Cs2ZnSnTe4 (space group I-42m, #121) by r²SCAN+rVV10 → ΔHf -0.8 eV per atom
Ca16RhSi7O32 (space group P1) by r2SCAN meta-GGA → ΔHf -3.2 eV per atom
SrHg2Cd9 (space group I41/amd, #141) by r2SCAN meta-GGA → ΔHf -0.2 eV per atom
Hf2Rh6H (space group Fm-3m, #225) by r2SCAN meta-GGA → ΔHf -0.7 eV per atom
SrMgO2 (space group Pnma, #62) by r2SCAN meta-GGA → ΔHf -2.9 eV per atom
ordered Mg0.25Cd0.75Te (space group Amm2, #38) by r²SCAN+rVV10 → ΔHf -0.6 eV per atom
V6Ni16Si7 (space group Fm-3m, #225) by r2SCAN meta-GGA → ΔHf -0.5 eV per atom
Bi2O2Te (space group I4/mmm, #139) by r²SCAN+rVV10 → ΔHf -1.0 eV per atom